Calculated properties

Calculations on MoTe4Ti [P-6m2] with LDA yield a D(E) averaged from about 0.2 eV below to about 0.2 eV above EF of 0.364 states/eV per atom. Calculations on CsKMgPb [Ama2] with PBEsol+D3 yield a D(E) averaged from about 0.2 eV below to about 0.2 eV above EF of 0.392 states/eV per atom. With r²SCAN+SOC, we obtain for HfNb2Si4Ti [Pmmm] a D(E) averaged from about 0.2 eV below to about 0.2 eV above EF of 0.494 states/eV per atom. With r2SCAN, we obtain for V4W [I4/m] (ε_biax = +1% in the (001) plane) a D(E) averaged from about 0.2 eV below to about 0.2 eV above EF of 1.353 states/eV per atom, a strain energy per atom of 3.009 meV atom⁻¹ and a half-trace of the in-plane stress tensor (compression negative) of 3.326 GPa.